Relaxed structures from a DFT study of an adlayer of AlF on Al-terminated D023-ZrAl3(110)

They can include metastable forms and reference structures, such as a clean host or a free molecule. Learned potentials proposed many of the starting structures, and made any amorphous part.

A slab (Al85F19Zr18), relaxed in rev-vdW-DF2 with the first 48 atoms held:
122
Lattice="12.1265 0 0 -0.2084 12.1247 0 0 0 25" pbc="T T F"
Al 6.063 0 6
Al 0.993 1.01 6
Al 8.05 2.021 6
Al 2.979 3.031 6
Al 10.036 4.042 6
Al 4.966 5.052 6
Al -0.104 6.062 6
Al 6.952 7.073 6
Al 1.882 8.083 6
Al 8.938 9.094 6
Al 3.869 10.104 6
Al 10.925 11.114 6
Al 3.529 0.505 7.417
Zr 10.662 1.439 7.417
Zr 5.437 2.602 7.417
Al 0.444 3.537 7.417
Al 7.502 4.546 7.417
Zr 2.508 5.481 7.417
Zr 9.41 6.644 7.417
Al 4.416 7.579 7.417
Al 11.474 8.588 7.417
Zr 6.481 9.523 7.417
Zr 1.256 10.685 7.417
Al 8.389 11.62 7.417
Al 6.063 0 8.834
Al 0.993 1.01 8.834
Al 8.05 2.021 8.834
Al 2.979 3.031 8.834
Al 10.036 4.042 8.834
Al 4.966 5.052 8.834
Al -0.104 6.062 8.834
Al 6.952 7.073 8.834
Al 1.882 8.083 8.834
Al 8.938 9.094 8.834
Al 3.869 10.104 8.834
Al 10.925 11.114 8.834
Zr 3.451 0.581 10.25
Al 10.584 1.516 10.25
Al 5.515 2.525 10.25
Zr 0.522 3.46 10.25
Zr 7.423 4.623 10.25
Al 2.43 5.558 10.25
Al 9.488 6.567 10.25
Zr 4.495 7.502 10.25
Zr 11.396 8.665 10.25
Al 6.403 9.599 10.25
Al 1.334 10.608 10.25
Zr 8.467 11.543 10.25
Al 6.053 0.003 11.63
Al 8.044 2.018 11.583
Al 10.037 4.055 11.575
Al 12.017 6.043 11.625
Al 1.887 8.091 11.617
Al 3.86 10.087 11.58
Al 1.011 0.994 11.686
Al 3.003 3.019 11.706
Al 4.985 5.02 11.717
Al 6.948 7.051 11.715
Al 8.955 9.089 11.721
Al 10.921 11.098 11.696
Zr 10.689 1.445 12.955
Zr 2.533 5.481 12.999
Zr 6.479 9.51 12.997
Al 11.448 8.549 13.131
Al 3.41 0.541 13.151
Al 0.602 3.435 13.206
Al 7.452 4.566 13.184
Zr 9.365 6.67 13.225
Al 4.48 7.525 13.237
Al 8.4 11.593 13.163
Zr 1.151 10.711 13.254
Zr 5.343 2.631 13.422
Al 8.074 2.013 14.232
Al 10.26 3.918 14.199
Al 3.877 10.199 14.229
Al -0.008 5.993 14.307
Al 1.903 8.152 14.329
Al 5.888 12.1 14.349
Al 10.76 11.352 14.612
Al 5.035 5.155 14.681
Al 6.906 7.229 14.761
Al 0.91 1.159 14.879
Al 2.82 3.384 14.877
Al 8.723 9.366 14.909
Al 10.163 1.511 15.705
Al 8.568 5.15 15.694
Al 2.833 6.187 15.694
Al 11.917 9.327 15.737
Al 3.875 0.961 15.845
Al 6.013 9.89 15.816
Al 10.043 7.282 16.067
Al 6.315 2.816 16.209
Al 2.046 11.086 16.239
Al 7.836 0.268 16.299
Al 3.693 8.657 16.321
Al 11.138 4.823 16.482
F 7.52 4.139 16.772
Al 5.606 7.059 17.035
Al 0.3 7.186 17.204
Al 9.775 11.045 17.228
F 10.75 2.127 17.299
F 0.438 4.015 17.347
F 1.857 6.26 17.293
F 6.953 1.502 17.36
Al 1.943 2.908 17.352
Al 4.148 4.57 17.358
F 2.689 9.721 17.399
F 11.178 9.897 17.407
Al 0.056 0.767 17.477
F 3.32 1.665 17.553
Al 7.954 8.836 17.57
F 6.492 10.03 17.612
F 5.358 3.334 17.712
F 9.28 7.628 17.773
F 1.084 11.592 17.759
F 5.033 5.836 18.31
F 6.799 7.675 18.36
F 0.963 1.906 18.535
F 2.884 3.995 18.526
F 8.866 10.062 18.533
F 10.716 12.072 18.482
F 0.171 7.536 18.835

A slab (Al85F19Zr18), relaxed in rev-vdW-DF2 with the first 48 atoms held:
122
Lattice="12.1265 0 0 -0.2084 12.1247 0 0 0 25" pbc="T T F"
Al 6.063 0 6
Al 0.993 1.01 6
Al 8.05 2.021 6
Al 2.979 3.031 6
Al 10.036 4.042 6
Al 4.966 5.052 6
Al -0.104 6.062 6
Al 6.952 7.073 6
Al 1.882 8.083 6
Al 8.938 9.094 6
Al 3.869 10.104 6
Al 10.925 11.114 6
Al 3.529 0.505 7.417
Zr 10.662 1.439 7.417
Zr 5.437 2.602 7.417
Al 0.444 3.537 7.417
Al 7.502 4.546 7.417
Zr 2.508 5.481 7.417
Zr 9.41 6.644 7.417
Al 4.416 7.579 7.417
Al 11.474 8.588 7.417
Zr 6.481 9.523 7.417
Zr 1.256 10.685 7.417
Al 8.389 11.62 7.417
Al 6.063 0 8.834
Al 0.993 1.01 8.834
Al 8.05 2.021 8.834
Al 2.979 3.031 8.834
Al 10.036 4.042 8.834
Al 4.966 5.052 8.834
Al -0.104 6.062 8.834
Al 6.952 7.073 8.834
Al 1.882 8.083 8.834
Al 8.938 9.094 8.834
Al 3.869 10.104 8.834
Al 10.925 11.114 8.834
Zr 3.451 0.581 10.25
Al 10.584 1.516 10.25
Al 5.515 2.525 10.25
Zr 0.522 3.46 10.25
Zr 7.423 4.623 10.25
Al 2.43 5.558 10.25
Al 9.488 6.567 10.25
Zr 4.495 7.502 10.25
Zr 11.396 8.665 10.25
Al 6.403 9.599 10.25
Al 1.334 10.608 10.25
Zr 8.467 11.543 10.25
Al 6.068 0.01 11.612
Al 8.047 2.02 11.587
Al 10.034 4.042 11.585
Al 12.013 6.05 11.621
Al 1.877 8.095 11.596
Al 3.862 10.081 11.573
Al 1.028 1.004 11.702
Al 2.995 3.035 11.716
Al 4.981 5.033 11.734
Al 6.956 7.053 11.703
Al 8.962 9.083 11.71
Al 10.938 11.092 11.694
Zr 10.692 1.409 12.972
Zr 2.513 5.529 13.008
Zr 6.517 9.509 13.031
Al 3.52 0.478 13.07
Al 11.443 8.548 13.129
Al 0.586 3.444 13.204
Al 7.463 4.547 13.2
Zr 9.387 6.622 13.158
Al 4.508 7.52 13.233
Al 8.456 11.539 13.238
Zr 1.19 10.727 13.272
Zr 5.336 2.66 13.425
Al 8.04 1.948 14.241
Al 10.22 3.881 14.212
Al 3.97 10.161 14.206
Al -0.011 6.002 14.321
Al 1.979 8.23 14.289
Al 5.912 12.073 14.324
Al 6.944 7.132 14.643
Al 10.822 11.297 14.661
Al 4.968 5.193 14.775
Al 0.903 1.207 14.884
Al 8.953 9.136 14.916
Al 2.747 3.55 14.954
Al 3.774 1.197 15.666
Al 10.139 1.463 15.717
Al 8.675 5.263 15.745
Al 2.732 6.317 15.701
Al -0.129 9.195 15.763
Al 6.387 9.633 15.909
Al 2.049 11.057 16.131
Al 6.263 2.957 16.218
Al 10.474 7.161 16.18
Al 7.829 0.236 16.407
Al 11.234 4.722 16.448
Al 3.843 8.684 16.369
F 7.538 4.222 16.741
Al 4.799 11.386 16.908
Al 5.743 6.915 16.96
Al 9.973 10.91 17.224
F 6.956 1.639 17.319
F 10.754 2.067 17.315
Al 1.924 2.931 17.43
F 2.625 9.65 17.35
Al 0.1 0.767 17.454
F 3.253 1.674 17.461
F 0.449 4.088 17.499
Al 3.96 4.73 17.491
F 2.503 6.002 17.466
F 11.487 9.809 17.452
Al 8.326 8.51 17.629
F 5.264 3.477 17.669
F 1.205 11.649 17.671
F 6.835 9.495 17.827
F 9.764 7.503 17.956
F 7.227 7.116 18.125
F 4.993 5.926 18.356
F 9.164 9.896 18.504
F 10.835 11.991 18.474
F 0.945 1.893 18.569
F 4.818 11.621 18.567
F 2.89 3.871 18.676

A slab (Al85F19Zr18), relaxed in rev-vdW-DF2 with the first 48 atoms held:
122
Lattice="12.1265 0 0 -0.2084 12.1247 0 0 0 25" pbc="T T F"
Al 6.063 0 6
Al 0.993 1.01 6
Al 8.05 2.021 6
Al 2.979 3.031 6
Al 10.036 4.042 6
Al 4.966 5.052 6
Al -0.104 6.062 6
Al 6.952 7.073 6
Al 1.882 8.083 6
Al 8.938 9.094 6
Al 3.869 10.104 6
Al 10.925 11.114 6
Al 3.529 0.505 7.417
Zr 10.662 1.439 7.417
Zr 5.437 2.602 7.417
Al 0.444 3.537 7.417
Al 7.502 4.546 7.417
Zr 2.508 5.481 7.417
Zr 9.41 6.644 7.417
Al 4.416 7.579 7.417
Al 11.474 8.588 7.417
Zr 6.481 9.523 7.417
Zr 1.256 10.685 7.417
Al 8.389 11.62 7.417
Al 6.063 0 8.834
Al 0.993 1.01 8.834
Al 8.05 2.021 8.834
Al 2.979 3.031 8.834
Al 10.036 4.042 8.834
Al 4.966 5.052 8.834
Al -0.104 6.062 8.834
Al 6.952 7.073 8.834
Al 1.882 8.083 8.834
Al 8.938 9.094 8.834
Al 3.869 10.104 8.834
Al 10.925 11.114 8.834
Zr 3.451 0.581 10.25
Al 10.584 1.516 10.25
Al 5.515 2.525 10.25
Zr 0.522 3.46 10.25
Zr 7.423 4.623 10.25
Al 2.43 5.558 10.25
Al 9.488 6.567 10.25
Zr 4.495 7.502 10.25
Zr 11.396 8.665 10.25
Al 6.403 9.599 10.25
Al 1.334 10.608 10.25
Zr 8.467 11.543 10.25
Al 6.058 0.003 11.631
Al 8.044 2.015 11.579
Al 10.032 4.052 11.573
Al -0.102 6.046 11.614
Al 1.883 8.095 11.635
Al 3.858 10.091 11.591
Al 1.006 0.991 11.676
Al 3.011 3.012 11.685
Al 4.992 5.029 11.712
Al 6.953 7.057 11.717
Al 8.951 9.085 11.723
Al 10.909 11.099 11.705
Zr 10.695 1.454 12.957
Zr 2.546 5.458 12.968
Zr 6.478 9.509 13.01
Al 3.411 0.545 13.121
Al 11.449 8.536 13.106
Al 0.645 3.415 13.229
Al 7.448 4.585 13.187
Zr 9.378 6.658 13.227
Al 8.411 11.591 13.17
Zr 5.377 2.625 13.333
Al 4.462 7.523 13.251
Zr 1.124 10.728 13.269
Al 8.049 2.021 14.222
Al 10.302 3.943 14.183
Al 3.867 10.226 14.248
Al 0.047 5.969 14.297
Al 5.894 12.113 14.344
Al 1.796 8.199 14.398
Al 5.038 5.112 14.719
Al 10.732 11.472 14.714
Al 6.925 7.216 14.76
Al 0.937 1.164 14.887
Al 2.9 3.339 14.904
Al 8.719 9.353 14.932
Al 2.893 6.263 15.575
Al 10.11 1.656 15.709
Al 8.596 5.107 15.695
Al 11.644 9.357 15.734
Al 3.854 0.81 15.806
Al 6.019 9.907 15.818
Al 6.237 2.862 16.183
Al 9.978 7.252 16.167
Al 1.924 10.98 16.2
Al 7.825 0.306 16.316
Al 3.716 8.662 16.329
Al 11.214 4.811 16.505
F 7.493 4.147 16.763
Al 0.426 7.203 16.811
Al 5.57 6.955 16.984
F 6.887 1.542 17.323
F 10.733 2.106 17.335
Al 1.938 2.703 17.334
F 0.487 3.928 17.311
F 2.515 5.779 17.304
Al 9.649 11.02 17.312
Al 3.942 4.545 17.403
F 2.651 9.691 17.374
Al 12.089 0.689 17.452
F 3.317 1.441 17.516
F 11.027 9.835 17.477
Al 7.874 8.775 17.61
F 6.423 9.977 17.625
F 5.256 3.342 17.651
F 0.966 11.478 17.707
F 9.216 7.585 17.857
F 4.937 5.786 18.276
F 0.746 7.411 18.444
F 6.717 7.597 18.351
F 0.925 1.764 18.531
F 10.632 12.043 18.515
F 2.86 3.695 18.582
F 8.746 10.011 18.602

A slab (Al86F20Zr18), relaxed in rev-vdW-DF2 with the first 48 atoms held:
124
Lattice="12.1265 0 0 -0.2084 12.1247 0 0 0 25" pbc="T T F"
Al 6.063 0 6
Al 0.993 1.01 6
Al 8.05 2.021 6
Al 2.979 3.031 6
Al 10.036 4.042 6
Al 4.966 5.052 6
Al -0.104 6.062 6
Al 6.952 7.073 6
Al 1.882 8.083 6
Al 8.938 9.094 6
Al 3.869 10.104 6
Al 10.925 11.114 6
Al 3.529 0.505 7.417
Zr 10.662 1.439 7.417
Zr 5.437 2.602 7.417
Al 0.444 3.537 7.417
Al 7.502 4.546 7.417
Zr 2.508 5.481 7.417
Zr 9.41 6.644 7.417
Al 4.416 7.579 7.417
Al 11.474 8.588 7.417
Zr 6.481 9.523 7.417
Zr 1.256 10.685 7.417
Al 8.389 11.62 7.417
Al 6.063 0 8.834
Al 0.993 1.01 8.834
Al 8.05 2.021 8.834
Al 2.979 3.031 8.834
Al 10.036 4.042 8.834
Al 4.966 5.052 8.834
Al -0.104 6.062 8.834
Al 6.952 7.073 8.834
Al 1.882 8.083 8.834
Al 8.938 9.094 8.834
Al 3.869 10.104 8.834
Al 10.925 11.114 8.834
Zr 3.451 0.581 10.25
Al 10.584 1.516 10.25
Al 5.515 2.525 10.25
Zr 0.522 3.46 10.25
Zr 7.423 4.623 10.25
Al 2.43 5.558 10.25
Al 9.488 6.567 10.25
Zr 4.495 7.502 10.25
Zr 11.396 8.665 10.25
Al 6.403 9.599 10.25
Al 1.334 10.608 10.25
Zr 8.467 11.543 10.25
Al 10.023 4.043 11.504
Al -0.095 6.058 11.534
Al 6.059 0.001 11.576
Al 8.039 2.021 11.625
Al 1.886 8.092 11.646
Al 3.852 10.091 11.571
Al 1.016 0.985 11.716
Al 2.994 3.007 11.731
Al 4.953 5.034 11.725
Al 6.938 7.055 11.683
Al 8.964 9.117 11.687
Al 10.94 11.131 11.707
Zr 10.685 1.505 12.993
Zr 6.512 9.518 12.984
Zr 9.367 6.676 13.096
Al 11.393 8.638 13.148
Zr 5.443 2.599 13.198
Al 0.558 3.437 13.22
Al 7.445 4.562 13.175
Zr 2.519 5.418 13.175
Al 8.514 11.581 13.19
Al 3.467 0.573 13.302
Al 4.464 7.497 13.256
Zr 1.194 10.694 13.292
Al 10.084 4.096 14.089
Al 11.992 6.132 14.114
Al 3.94 10.156 14.198
Al 5.998 12.103 14.2
Al 8.174 1.978 14.335
Al 1.908 8.103 14.389
Al 6.878 7.252 14.635
Al 1.115 1.071 14.796
Al 5.077 5.071 14.771
Al 8.849 9.339 14.819
Al 10.741 11.618 14.883
Al 3.267 2.976 15.05
Al 11.21 2.442 15.624
Al 8.516 5.487 15.636
Al -0.096 9.425 15.714
Al 1.116 4.449 15.822
Al 6.156 9.915 15.762
Al 3.104 6.316 15.969
Al 10.271 7.408 15.972
Al 6.384 2.991 16.16
Al 2.353 11.172 16.191
Al 4.6 0.772 16.318
Al 3.92 8.727 16.394
Al 7.39 0.67 16.484
F 7.63 4.333 16.664
Al 0.666 7.047 16.817
Al 10.794 4.938 16.879
Al 5.963 7.233 17.073
F 11.064 2.056 17.393
F 2.873 9.765 17.405
F 11.461 9.864 17.447
F 6.88 10.296 17.421
Al 10.104 11.142 17.408
F 8.837 0.19 17.488
Al 0.314 0.78 17.48
Al 8.265 8.942 17.482
F 1.412 3.935 17.605
Al 2.688 2.634 17.747
Al 4.575 4.66 17.718
F 9.545 7.712 17.729
F 1.307 11.567 17.663
F 3.266 5.888 17.835
F 5.817 3.387 17.907
F 3.881 1.301 18.045
F 5.715 5.917 18.318
F 7.066 7.98 18.396
F 10.647 4.59 18.509
F 0.754 7.385 18.457
F 9.155 10.093 18.538
F 1.372 1.725 18.591
F 11.082 12.07 18.613
F 3.583 3.684 18.913

A slab (Al86F20Zr18), relaxed in rev-vdW-DF2 with the first 48 atoms held:
124
Lattice="12.1265 0 0 -0.2084 12.1247 0 0 0 25" pbc="T T F"
Al 6.063 0 6
Al 0.993 1.01 6
Al 8.05 2.021 6
Al 2.979 3.031 6
Al 10.036 4.042 6
Al 4.966 5.052 6
Al -0.104 6.062 6
Al 6.952 7.073 6
Al 1.882 8.083 6
Al 8.938 9.094 6
Al 3.869 10.104 6
Al 10.925 11.114 6
Al 3.529 0.505 7.417
Zr 10.662 1.439 7.417
Zr 5.437 2.602 7.417
Al 0.444 3.537 7.417
Al 7.502 4.546 7.417
Zr 2.508 5.481 7.417
Zr 9.41 6.644 7.417
Al 4.416 7.579 7.417
Al 11.474 8.588 7.417
Zr 6.481 9.523 7.417
Zr 1.256 10.685 7.417
Al 8.389 11.62 7.417
Al 6.063 0 8.834
Al 0.993 1.01 8.834
Al 8.05 2.021 8.834
Al 2.979 3.031 8.834
Al 10.036 4.042 8.834
Al 4.966 5.052 8.834
Al -0.104 6.062 8.834
Al 6.952 7.073 8.834
Al 1.882 8.083 8.834
Al 8.938 9.094 8.834
Al 3.869 10.104 8.834
Al 10.925 11.114 8.834
Zr 3.451 0.581 10.25
Al 10.584 1.516 10.25
Al 5.515 2.525 10.25
Zr 0.522 3.46 10.25
Zr 7.423 4.623 10.25
Al 2.43 5.558 10.25
Al 9.488 6.567 10.25
Zr 4.495 7.502 10.25
Zr 11.396 8.665 10.25
Al 6.403 9.599 10.25
Al 1.334 10.608 10.25
Zr 8.467 11.543 10.25
Al -0.105 6.051 11.527
Al 6.062 0.002 11.604
Al 8.049 2.014 11.568
Al 10.029 4.054 11.63
Al 1.874 8.087 11.648
Al 3.856 10.088 11.578
Al 1.018 0.985 11.698
Al 3.002 3.023 11.712
Al 4.968 5.038 11.736
Al 6.944 7.053 11.712
Al 8.941 9.101 11.708
Al 10.928 11.12 11.69
Zr 10.695 1.487 12.987
Zr 6.48 9.514 12.998
Zr 2.506 5.433 13.126
Al 11.363 8.664 13.086
Al 3.424 0.554 13.159
Zr 5.429 2.589 13.206
Al 0.59 3.39 13.215
Al 7.46 4.581 13.172
Zr 9.359 6.671 13.175
Zr 1.203 10.673 13.223
Al 8.46 11.586 13.159
Al 4.491 7.462 13.311
Al 11.964 6.228 14.093
Al 8.168 2.103 14.206
Al 3.968 10.187 14.211
Al 6.241 0.023 14.284
Al 10.286 4.058 14.38
Al 1.906 8.126 14.4
Al 10.793 11.358 14.582
Al 6.887 7.289 14.73
Al 1.024 1.044 14.832
Al 5.162 5.035 14.844
Al 3.164 3.094 14.892
Al 8.764 9.396 14.881
Al 0.983 4.545 15.698
Al 11.9 9.304 15.685
Al 4.187 0.694 15.849
Al 10.373 1.602 15.767
Al 8.18 5.107 15.856
Al 3.07 6.298 15.874
Al 6.2 10.065 15.871
Al 10.027 7.306 16.058
Al 6.595 2.977 16.179
Al 2.173 10.921 16.161
Al 8.029 0.375 16.26
Al 4.083 8.629 16.39
Al 0.51 7.012 16.826
Al 10.683 4.918 16.972
Al 10.064 11.169 17.212
F 7.049 1.51 17.304
F 11.2 2.136 17.298
Al 6.287 6.993 17.305
F 2.882 9.635 17.331
Al 0.396 0.761 17.439
F 1.221 3.784 17.361
F 11.336 9.859 17.388
Al 2.653 2.605 17.484
F 7.652 5.791 17.549
F 3.988 1.331 17.619
Al 4.468 4.709 17.637
F 3.034 5.814 17.705
F 9.389 7.905 17.747
Al 8.099 9.164 17.657
F 6.665 10.368 17.688
F 1.275 11.439 17.679
F 5.825 3.542 17.777
F 0.729 7.381 18.447
F 1.51 1.664 18.524
F 5.361 5.997 18.522
F 11.051 12.103 18.464
F 10.556 4.471 18.577
F 7.017 8.073 18.606
F 9.088 10.35 18.556
F 3.502 3.607 18.721

A slab (Al86F20Zr18), relaxed in rev-vdW-DF2 with the first 48 atoms held:
124
Lattice="12.1265 0 0 -0.2084 12.1247 0 0 0 25" pbc="T T F"
Al 6.063 0 6
Al 0.993 1.01 6
Al 8.05 2.021 6
Al 2.979 3.031 6
Al 10.036 4.042 6
Al 4.966 5.052 6
Al -0.104 6.062 6
Al 6.952 7.073 6
Al 1.882 8.083 6
Al 8.938 9.094 6
Al 3.869 10.104 6
Al 10.925 11.114 6
Al 3.529 0.505 7.417
Zr 10.662 1.439 7.417
Zr 5.437 2.602 7.417
Al 0.444 3.537 7.417
Al 7.502 4.546 7.417
Zr 2.508 5.481 7.417
Zr 9.41 6.644 7.417
Al 4.416 7.579 7.417
Al 11.474 8.588 7.417
Zr 6.481 9.523 7.417
Zr 1.256 10.685 7.417
Al 8.389 11.62 7.417
Al 6.063 0 8.834
Al 0.993 1.01 8.834
Al 8.05 2.021 8.834
Al 2.979 3.031 8.834
Al 10.036 4.042 8.834
Al 4.966 5.052 8.834
Al -0.104 6.062 8.834
Al 6.952 7.073 8.834
Al 1.882 8.083 8.834
Al 8.938 9.094 8.834
Al 3.869 10.104 8.834
Al 10.925 11.114 8.834
Zr 3.451 0.581 10.25
Al 10.584 1.516 10.25
Al 5.515 2.525 10.25
Zr 0.522 3.46 10.25
Zr 7.423 4.623 10.25
Al 2.43 5.558 10.25
Al 9.488 6.567 10.25
Zr 4.495 7.502 10.25
Zr 11.396 8.665 10.25
Al 6.403 9.599 10.25
Al 1.334 10.608 10.25
Zr 8.467 11.543 10.25
Al -0.1 6.045 11.53
Al 6.057 -0.001 11.613
Al 8.049 2.014 11.573
Al 10.031 4.05 11.621
Al 1.874 8.088 11.649
Al 3.854 10.081 11.585
Al 1.016 0.982 11.685
Al 3.011 3.025 11.713
Al 4.96 5.034 11.742
Al 6.938 7.06 11.689
Al 8.938 9.108 11.693
Al 10.929 11.122 11.681
Zr 10.704 1.476 12.974
Zr 6.478 9.51 12.996
Zr 2.491 5.447 13.135
Zr 9.361 6.677 13.133
Al 11.344 8.691 13.096
Al 3.417 0.559 13.153
Al 0.624 3.364 13.218
Al 7.445 4.587 13.153
Zr 1.192 10.683 13.222
Al 8.455 11.58 13.156
Zr 5.426 2.607 13.322
Al 4.47 7.485 13.267
Al 11.95 6.261 14.098
Al 8.167 2.056 14.204
Al 3.944 10.207 14.23
Al 6.011 12.118 14.302
Al 10.355 4.016 14.352
Al 1.92 8.142 14.396
Al 10.797 11.365 14.6
Al 6.884 7.237 14.666
Al 5.034 5.099 14.784
Al 1.018 1.058 14.854
Al 3.095 3.113 14.922
Al 8.752 9.388 14.889
Al 8.445 5.323 15.599
Al 10.318 1.591 15.741
Al 0.983 4.608 15.717
Al 11.92 9.317 15.692
Al 4.101 0.702 15.839
Al 6.147 10.019 15.866
Al 3.01 6.313 15.961
Al 10.054 7.367 16.089
Al 8.017 0.318 16.249
Al 6.402 2.802 16.171
Al 2.098 10.955 16.195
Al 3.929 8.703 16.376
F 7.592 4.146 16.684
Al 0.533 7.036 16.877
Al 10.678 4.936 16.971
Al 5.913 7.131 17.077
Al 9.989 11.111 17.211
F 7.059 1.471 17.308
F 11.092 2.13 17.291
F 1.096 3.807 17.38
F 2.823 9.687 17.404
F 11.295 9.841 17.4
Al 0.287 0.756 17.455
Al 2.505 2.608 17.518
F 3.778 1.296 17.639
Al 4.38 4.646 17.611
Al 8.069 9.047 17.635
F 5.553 3.304 17.707
F 6.633 10.26 17.677
F 1.194 11.464 17.716
F 9.376 7.822 17.807
F 3.134 5.918 17.86
F 5.611 5.788 18.287
F 6.94 7.899 18.441
F 0.656 7.401 18.509
F 9.025 10.258 18.547
F 10.935 12.086 18.461
F 1.345 1.692 18.565
F 10.487 4.497 18.57
F 3.356 3.618 18.742

A slab (Al88F22Zr18), relaxed in rev-vdW-DF2 with the first 48 atoms held:
128
Lattice="12.1265 0 0 -0.2084 12.1247 0 0 0 25" pbc="T T F"
Al 6.063 0 6
Al 0.993 1.01 6
Al 8.05 2.021 6
Al 2.979 3.031 6
Al 10.036 4.042 6
Al 4.966 5.052 6
Al -0.104 6.062 6
Al 6.952 7.073 6
Al 1.882 8.083 6
Al 8.938 9.094 6
Al 3.869 10.104 6
Al 10.925 11.114 6
Al 3.529 0.505 7.417
Zr 10.662 1.439 7.417
Zr 5.437 2.602 7.417
Al 0.444 3.537 7.417
Al 7.502 4.546 7.417
Zr 2.508 5.481 7.417
Zr 9.41 6.644 7.417
Al 4.416 7.579 7.417
Al 11.474 8.588 7.417
Zr 6.481 9.523 7.417
Zr 1.256 10.685 7.417
Al 8.389 11.62 7.417
Al 6.063 0 8.834
Al 0.993 1.01 8.834
Al 8.05 2.021 8.834
Al 2.979 3.031 8.834
Al 10.036 4.042 8.834
Al 4.966 5.052 8.834
Al -0.104 6.062 8.834
Al 6.952 7.073 8.834
Al 1.882 8.083 8.834
Al 8.938 9.094 8.834
Al 3.869 10.104 8.834
Al 10.925 11.114 8.834
Zr 3.451 0.581 10.25
Al 10.584 1.516 10.25
Al 5.515 2.525 10.25
Zr 0.522 3.46 10.25
Zr 7.423 4.623 10.25
Al 2.43 5.558 10.25
Al 9.488 6.567 10.25
Zr 4.495 7.502 10.25
Zr 11.396 8.665 10.25
Al 6.403 9.599 10.25
Al 1.334 10.608 10.25
Zr 8.467 11.543 10.25
Al -0.095 6.061 11.534
Al 6.055 0.001 11.584
Al 8.061 2.012 11.591
Al 10.046 4.035 11.584
Al 1.879 8.071 11.579
Al 0.992 1.011 11.707
Al 2.978 3.028 11.713
Al 4.966 5.063 11.716
Al 6.963 7.084 11.676
Al 8.938 9.127 11.716
Al 3.867 10.085 11.653
Al 10.932 11.138 11.67
Zr 5.434 2.602 13.066
Zr 9.437 6.68 13.089
Al 11.456 8.628 13.127
Zr 6.466 9.563 13.107
Zr 1.242 10.645 13.066
Al 8.363 11.681 13.111
Al 3.412 0.546 13.226
Zr 10.693 1.451 13.167
Al 7.449 4.644 13.224
Zr 2.516 5.441 13.158
Al 4.456 7.533 13.247
Al 0.58 3.422 13.269
Al -0.06 6.045 14.121
Al 5.989 0.066 14.287
Al 8.036 2.17 14.273
Al 10.078 4.045 14.27
Al 1.885 8.112 14.274
Al 3.837 10.125 14.433
Al 10.805 11.074 14.394
Al 6.87 7.138 14.524
Al 5.137 5.014 14.629
Al 8.91 9.165 14.57
Al 3.267 3.023 14.967
Al 1.227 0.461 15.225
Al 11.729 2.537 15.838
Al 8.637 5.76 15.807
Al 10.592 7.611 15.808
Al 3.95 0.491 15.948
Al 9.559 0.779 15.946
Al 3.396 6.603 15.91
Al 0.373 9.73 15.887
Al 7.374 10.842 15.858
Al 1.469 4.624 16.032
Al 6.83 1.384 16.55
Al 4.916 8.977 16.587
Al 11.155 5.15 16.657
F 8.215 4.395 17.048
Al 0.978 7.259 16.952
F 6.104 3.046 17.099
Al 2.498 10.484 17.093
Al 5.036 4.522 17.238
Al 6.589 7.074 17.185
F 6.268 10.159 17.17
F 11.35 10.273 17.331
Al 9.388 3.061 17.425
F 3.799 5.894 17.593
F 4.145 1.244 17.675
F 11.928 2.104 17.736
Al 2.997 2.703 17.721
Al 0.812 0.575 17.932
F 1.813 4.054 17.854
F 3.803 9.594 17.983
Al 9.975 11.319 17.982
Al 9.426 7.988 18.124
F 10.515 4.318 18.178
F 6.186 5.582 18.157
F 7.664 7.742 18.499
F 1.112 7.788 18.546
F 1.718 11.337 18.528
F 4.229 3.631 18.632
F 9.346 9.733 18.617
F 1.97 1.693 18.795
Al 7.645 1.081 18.981
F 8.739 2.577 19.044
F 11.363 12.075 18.95
F 8.795 12.047 19.216
F 10.202 7.192 19.361
F 6.763 1.078 20.387
